At the CCSD(T) with measured sublimation enthalpies level, the reaction Ir(EtCp)(cod)(g) + 81/2 O3(g) → Ir(s) + 15 CO2(g) + 81/2 O2(g) + 21/2 H2O(g) (cod: 1,5-cyclooctadiene) shows a ΔH_rxn(298 K) of -149.54 eV. According to ωB97X-D3(BJ), gaseous SbFBr⁻ (singlet, anion of: bromofluoroantimony) (remark: a ground state's spin is unsure) has a harmonic wavenumber of normal mode 1 of 3 in order of increasing frequency of 128 1/cm, a harmonic wavenumber of normal mode 2 of 3 in order of increasing frequency of 222 1/cm and a harmonic wavenumber of normal mode 3 of 3 in order of increasing frequency of 518 1/cm. According to r2SCAN+rVV10, dimethylaluminium chloride adsorbed on adsorbate-free W(110) (undissociated, 0.88 molecules/nm²) (remark: this method missed its lab check; counts from the monomer, though the vapour can be largely dimers; at best metastable, as a reacted form is lower in r2SCAN+rVV10) has an Ead (negative values indicate attraction to the surface) of -2.37 eV. According to HSE06-D3(BJ)//r2SCAN+rVV10, the ligand transfer F* + BCl3 → Cl* + BFCl2, which hands Cl to the added Al atom (originally bonded to 5 F; already with 2 Cl in place of as many F) on α-AlF3(01-12) with one added AlF3 unit (1.92 nm² cell) (remark: r2SCAN+rVV10 missed its lab check on barriers; a higher saddle may lie on the way; other bonds change too; the barrier may be largely the molecule's release from another site) has an activation energy of the reverse reaction, measured from the adsorbed products of 0.41 eV. At the ωB97X-D3(BJ) level, gaseous AsO2(OH) (name: hydroxodioxoarsenic) shows an As Hirshfeld charge of 0.74 e, a least positive Hirshfeld partial charge on a single terminal oxygen at the arsenic center of -0.36 e, a highest Hirshfeld atomic charge of a terminal oxygen bound to the central arsenic of -0.34 e and a charge on the hydroxy group from Hirshfeld population analysis of -0.03 e. According to r2SCAN+rVV10//rev-vdW-DF2, H₂ adsorbed on C49 TiSi₂(021) with Si termination (a < c < b setting) (remark: the same calculation in rev-vdW-DF2 missed its lab check) has an adsorption energy, with more negative values meaning stronger binding of -0.04 eV. According to HSE06 on r2SCAN geometries, an O atom (bonded to 1 In, 1 Ga and 2 Zn; 3.38 Å from the defect) at an O vacancy (charge 0; the missing O was bonded to 2 Ga and 1 Zn; nearest metals In at 2.1 Å, Zn at 2.1 Å, Ga at 2.2 Å, Ga at 2.9 Å and In at 3.2 Å) in InGaZnO₄ in the amorphous state (remark: such values missed their lab check; a learned potential made the glass) has a C_Q (e²qQ/h) of ¹⁷O of -2.47 MHz. According to ωB97M-V//ωB97X-D3(BJ), the gas-phase dissociation InH3(NMe3)⁺ (in loosely held pieces) → InH2(NMe3) + H⁺ (remark: not checked against measurements) has a ΔE_diss(0 K) of 8.09 eV. According to ωB97M-V//ωB97X-D3(BJ), the gas-phase electron-impact dissociative ionization Nb(SiH₃)F₄ + e⁻ → F⁺ + Nb(SiH₃)F₃ + 2e⁻ (remark: not checked against measurements) has a thermochemical threshold Eth(0 K) of 22.61 eV. According to ωB97M-V//ωB97X-D3(BJ), the gas-phase dissociative electron attachment e⁻ + SiHMe(OEt) → SiH(OEt) + CH3⁻ (remark: not checked against measurements) has a thermochemical threshold Eth(0 K) of 2.07 eV. According to LAK on r2SCAN geometries, an O atom (bonded to 4 In; 3.58 Å from the defect) at interstitial H (charge -1; as a hydroxyl; nearest metals In at 2.4 Å, In at 2.5 Å, In at 2.6 Å, In at 2.8 Å and In at 3.1 Å) in In₂O₃ in the amorphous state (remark: such values missed their lab check; a learned potential made the glass; the structure isn't a minimum in HSE06; metals trap two of the electrons, and in HSE06 such forms are almost never as stable as charge +1; includes a lasting rearrangement of the glass; the sign means little, as η is near 1) has a C_Q (e²qQ/h) of ¹⁷O of -1.96 MHz. At the r2SCAN+rVV10 level, an inhibitor layer of iodoethane (bound by EtI + H* → C2H5* + HI) on amorphous Si₃N₄ with 4.3×10¹⁴ cm⁻² NH₂ and 4.3×10¹⁴ cm⁻² NH (0.9 molecules per nm² in a 1.16 nm² surface cell) (remark: one patch of a glass that a learned potential made; the slab has a lower form; this layer may not form) shows a highest occupied level of the slab relative to vacuum of -4.57 eV and a slab CBM position on the absolute (vacuum) energy scale of -0.74 eV. According to harmonic transition-state theory on r2SCAN+rVV10//rev-vdW-DF2, Pt(CH₃)(CO)(ads) → Pt(CH₃)(ads) + CO(ads) on PtSi(011) with Si termination, axes b < a < c (remark: the same calculation in rev-vdW-DF2 missed its lab check on barriers) has a log10 of the reverse reaction rate per site in s⁻¹ at unit coverages and 300 °C of 8.6. At the transition-state theory on rev-vdW-DF2//r2SCAN+rVV10 level, the reaction O-H* + InCl3 → O-InCl2* + HCl (first ligand exchange) on OH-terminated α-cristobalite SiO₂(101) with 4.9 OH nm⁻² as single silanols (1.63 nm² supercell) (remark: r2SCAN+rVV10 missed its lab check on barriers; the products lie above the transition state) shows a decadic logarithm of the rate of passage over the barrier (s⁻¹ per empty site) starting from gas at 1 Torr and 400 °C of 4.1, a log_10 k(100 °C) for barrier crossing by the adsorbed reactant (k in s⁻¹) of 4.1, a log_10 k(200 °C) for barrier crossing by the adsorbed reactant (k in s⁻¹) of 5.8, a log_10 k(300 °C) for barrier crossing by the adsorbed reactant (k in s⁻¹) of 6.9 and a log_10 k(400 °C) for barrier crossing by the adsorbed reactant (k in s⁻¹) of 7.6. According to DD-r2SCAN, Ti on C's site in C in Fd-3m (in its lowest form at each charge) has a trap level Et − Ev (0/+) of 0.18 eV, a rate of change with pressure of ET − EV for the (+1/0) level of 0 meV/GPa and a pressure coefficient of EC − ε(+1/0) of 6 meV/GPa. At the ωB97X-D3(BJ) level, the transition state of the gas-phase reaction RuCp2 + SiF(OSiH3)3 → RuCpF + Si(OSiH3)3(cyclo[CHCHCHCHCH]) (singlet path, step 2 of 2; second reactant: a molecular model of a fluoride; surface modeled: silica) shows a r(Ru–C) of the scissile bond of 2.18 angstrom, a Mayer bond order of the Ru–C bond broken in the reaction of 2.03, a r(Si–F) of the scissile bond of 1.83 angstrom, a Mayer bond order of the Si–F bond broken in the reaction of 0.54, a r_Ru–F (bond formed during the reaction) of 2.13 angstrom and a Mayer bond order for the ruthenium–fluorine bond established in the course of the reaction of 0.24.